Computed values

Compound & Symmetry & Case & Theory & Remark & Result \\
\hline
cubic As1 Fe1 Mn1 & No. 216 & (110) surface, 7.7 Å film & MS-PBEl & doubtful: it includes the strain energy of another functional's geometry & surface energy σ 1.62 J m-2 \\
orthorhombic Fe1 Mn1 Ni2 & No. 47 & - & PET-OMat-S (machine-learned potential) & not the ground state; doubtful: it relaxed to a cell whose proportions differ from the given one's by over 8%; without LO-TO splitting & highest Γ-point phonon frequency 274 cm^-1 \\
rhombohedral Co1 Fe1 Ni1 Pt1 & No. 160 & (11-20) surface, 7.8 Å film & HSE06 hybrid DFT & doubtful: the k-mesh, or the interpolation on it, may be too coarse & work function 4.48 eV \\
cubic Pd1 Zn7 & No. 225 & cobalt on the palladium site (CoPd), 1 in 4 & HSE06 hybrid DFT & doubtful & substitution energy E$_{sub}$ 2.08 eV \\
orthorhombic Mo1 Rh2 W1 & No. 25 & neutral rhodium vacancy (VRh) (site 2 of 2), 32-atom cell, from the pure elements & AM05 & doubtful: it includes the strain energy of another functional's geometry & energy of formation 3.89 eV \\
hexagonal Au1 Cu3 & No. 194 & - & PBEsol+D3(BJ) & - & DOS within ~0.4 eV of E$_{F}$ 0.327 states/eV per atom \\
Zr3Pd4P2As2 & I-42m & - & r2SCAN meta-GGA & - & heat of formation -0.82 eV atom⁻¹ \\
orthorhombic Ca4 F4 S1 Te1 & No. 65 & - & DFT (PBEsol) & doubtful: it relaxed to a cell whose proportions differ from the given one's by over 8% & longitudinal wave velocity of the polycrystalline aggregate 5.154 km s⁻¹; polycrystalline transverse sound velocity 2.658 km s⁻¹; elastic Debye temperature θ$_{D}$ 339.8 K \\
tetragonal Ag1 Ca3 In2 & No. 123 & (110) surface, 5.2 Å film & r2SCAN meta-GGA & doubtful & work function 2.95 eV \\
hexagonal Mn3 Nb2 Pt1 & No. 194 & - & HSE06 hybrid DFT & - & DOS within ~0.4 eV of E$_{F}$ 0.562 states/eV per atom \\
tetragonal Cr2 Mn1 V1 & No. 139 & cadmium on the manganese site ($\mathrm{Cd_{Mn}}$), 1 in 8 & r2SCAN meta-GGA & - & lattice parameter a 4.050 Å; c-axis lattice parameter 11.47 Å; mean dopant–neighbour distance over the 8 closest atoms 2.575 Å; per-atom volume change ΔV/V$_{0}$ 2.457 % \\
orthorhombic Ba1 Ga1 In2 & No. 38 & (010) surface, 7.6 Å film & r2SCAN+SOC & - & DOS within ~0.2 eV of E$_{F}$ 0.591 states/eV per atom \\
monoclinic Cd1 Hg1 Mg2 Se4 & No. 8 & (010) surface, 10.7 Å film & HISS+SOC & - & E$_{vac}$ − E$_{CBM}$ 3.91 eV \\
orthorhombic Cu1 Pd14 Pt1 & No. 38 & neutral platinum-on-palladium antisite (PtPd) (site 1 of 7), 48-atom cell, from the pure elements & r2SCAN meta-GGA & - & energy of formation -0.16 eV \\
MoCo5Pt6 & Immm & (001) surface, 11.3 Å film & EAM (force field) & - & surface energy σ 2.42 J m-2 \\
rhombohedral As1 In5 N1 P3 & No. 160 & (11-20) surface, 8.1 Å film & TM & - & E$_{vac}$ − E$_{CBM}$ 4.34 eV \\